DFT results

According to PBEsol+SOC, CsErTe₂ [No. 166] (remark: not the ground state) has a computed electronic band gap of 0.0 eV.

At the hybrid DFT (HSE06) level, Li₂RaGeSe₄ [No. 121] shows a computed electronic band gap of 2.5 eV.

According to DFT (LDA), MgZn₃S₃Te [No. 31] has a computed electronic band gap of 1.8 eV.

At the hybrid DFT (HSE06) level, CdHg₂Zn₂Se₅ [No. 160] shows a computed electronic band gap of 0.7 eV.